Calculated properties

HSE06 gives a $\mathrm{V_{Au}}^{0}$ center in hexagonal LaAuBi in No. 194 (supercell size: 36 atoms, reference: pure elements) (remark: doubtful: it includes the strain energy of another functional's geometry) a formation energy E$_f$ of 0.86 eV.